First-principles data

* the gas-phase dissociative electron attachment e⁻ + MoH2 → MoH⁻ + H: ωB97M-V//ωB97X-D3(BJ) (remark: not checked against measurements; a ground state's spin is unsure) thermodynamic energy threshold E_thr at 0 K 1.91 eV
* gas-phase dissociation MgCl(OEt) → Mg(OEt) + Cl: B2GP-PLYP-D3(BJ)//ωB97X-D3(BJ) (remark: not checked against measurements) dissociation energy at 0 K 4.72 eV
* (2×1) phase of Cl-capped Si(001), reaction GeCl2(g) + Cl* → GeCl3* (insertion in a surface bond) at a surface Si atom, 2.36 nm² supercell: transition-state theory on rev-vdW-DF2//r2SCAN+rVV10 (remark: not checked against measurements) decadic logarithm of the rate of passage over the barrier (s⁻¹ per empty site) starting from gas at 1 Torr and 400 °C -3.8, decadic logarithm of the rate of passage over the barrier (s⁻¹ per empty site) starting from gas at 1 Torr and 600 °C -2.6, decadic logarithm of the rate of passage over the barrier (s⁻¹ per empty site) starting from gas at 1 Torr and 800 °C -1.8, decadic logarithm of the rate of passage over the barrier (s⁻¹ per empty site) starting from gas at 1 Torr and 1000 °C -1.3, log_10 k(400 °C) for barrier crossing by the adsorbed reactant (k in s⁻¹) 5.2, log_10 k(600 °C) for barrier crossing by the adsorbed reactant (k in s⁻¹) 6.6
* gaseous BH2(NEt2), name: (diethylamino)borane: binary-encounter-Bethe (BEB) theory on Hartree-Fock orbitals with an ωB97M-V threshold (remark: not checked against measurements) total ionisation cross section σ_ion for 10 eV electrons 0.0874 Å², total ionisation cross section σ_ion for 12 eV electrons 0.364 Å², total ionisation cross section σ_ion for 15 eV electrons 1.40 Å², total ionisation cross section σ_ion for 20 eV electrons 4.62 Å², total ionisation cross section σ_ion for 30 eV electrons 9.69 Å², total ionisation cross section σ_ion for 50 eV electrons 14.0 Å²
* Ru(10-11) slab (space group No. 194), 16.4 Å thick slab, relaxed (1×1) surface, cleaved between atomic layers 1.71 Å apart: DFT-r2SCAN work function 4.95 eV [observed: Ru (hcp, P63/mmc): work function = 4.68 eV (polycrystal)]
* H⁻ formation from gaseous CHFClBr by electron-induced ion-pair dissociation, leaving CFClBr⁺: CCSD(T)//ωB97X-D3(BJ) (remark: not checked against measurements) thermodynamic energy threshold E_thr at 0 K 11.51 eV
* Si0.5Ge0.5(100)-(2×1), with one H on each dimer atom, etch step (*Ge)2(*SiH)GeH + HCl(g) → (*Ge)2GeHCl + *SiH2 (HCl breaking the Ge-Si dimer bond), 1.22 nm² cell: ωB97M-V//r2SCAN+rVV10 (remark: r2SCAN+rVV10 missed its lab check on barriers; one random arrangement of the alloy) activation energy from the adsorbed state 1.54 eV, energy of the transition state relative to the isolated reactants 1.37 eV, energy barrier for the back reaction 2.13 eV, overall activation barrier (maximum energy increase from any state to a subsequent one) 1.54 eV
* amorphous InGaZnO4, Ga atom (bonded to 4 O; 3.96 Å from the defect) at an O vacancy (charge +2; the missing O was bonded to 1 In, 1 Ga and 2 Zn; nearest metals Ga at 2.0 Å, Zn at 2.1 Å, Zn at 2.2 Å, In at 2.4 Å and Ga at 3.5 Å): HSE06 on r2SCAN geometries (remark: such values missed their lab check; a learned potential made the glass) C_Q (e²qQ/h) of ⁷¹Ga -13.9 MHz
* single Y adatom on a free-standing pristine 1H-NbS2 monolayer, at the energy maximum along the penetration reaction coordinate: rev-vdW-DF2 ΔE_def(sheet) 6.42 eV
* SiO2 (amorphous, surface OH: 4.1 nm⁻²), band of the antisymmetric C-H stretch of CH3 bonded to N (the higher in wavenumber of 2 such; 4 modes per cell) at the reacting site before the step O-H* + O-Hf(C5H5)(NMe2)2* → (O)2Hf(C5H5)(NMe2)* + HNMe2 (earlier: HfCp(NMe2)3 binds at O-H and loses NMe2 as HNMe2), cell area 1.5 nm²: rev-vdW-DF2 (remark: not checked against measurements; one small patch, and a learned potential made the glass) IR band intensity per simulation cell (electric field along the surface normal) 17 km/mol
* isolated Sn⁰–Te⁰ atom pair, energies in the center-of-mass system, collision at zero impact parameter, lowest state found: scalar-relativistic r2SCAN (remark: not checked against measurements) minimum internuclear distance at a collision energy of 1000 eV 0.736 Å, minimum internuclear distance at a collision energy of 3000 eV 0.530 Å
* PtAl (space group P213): r2SCAN + defect scattering theory (remark: not checked against measurements; this defect holds the excess only below a site fraction of about 3e-06 at 400 °C; only the initial slope, as a whole at.% may add far less; spin-orbit coupling would change it) dilute-limit residual resistivity increase per at.% of excess Al, off-stoichiometry accommodated by vacancies on the Pt sublattice 80.8 micro-ohm cm
* bare TiN(100) surface, reaction Hf(NEtMe)4 → Hf(NEtMe)3* + NEtMe* (dissociative adsorption), 1.16 nm² surface cell: rev-vdW-DF2//r2SCAN+rVV10 (remark: not checked against measurements; its electronic state is in doubt) reactant adsorption energy (negative if bound) -2.30 eV
* charge-compensated Ba-doped tetragonal ZrO2 (P42/nmc) with Ba on 3.12% of cation sites and vacancies on 1.56% of O sites, in-plane lattice fixed to the polar phase's (001) plane at +1% biaxial strain, most stable orientation of this phase, one Zr31BaO63 special quasirandom structure: DFT-PBEsol (remark: the same calculation in r2SCAN+rVV10 missed its lab check; the tetragonal cell is distorted, and is tetragonal only on average) ΔE relative to the polar Pca2_1 film 26.9 meV per formula unit
* isolated Kr⁰–Mo⁰ atom pair, lowest electronic state located, positive if the negative end points away from Mo: scalar-relativistic r2SCAN μ(R = 1.3 Å) -0.17 D, μ(R = 1.4 Å) 0.30 D, μ(R = 1.5 Å) 0.23 D, μ(R = 1.6 Å) 0.08 D, μ(R = 1.8 Å) -0.35 D, μ(R = 2 Å) -0.85 D
* PF2 adsorbed on Ni-terminated δ-Ni2Si(100) (axes b < a < c): RPBE//rev-vdW-DF2 (remark: the same calculation in rev-vdW-DF2 missed its lab check) ΔE_form with HF, PH3 and H2 gases as the energy reference -1.53 eV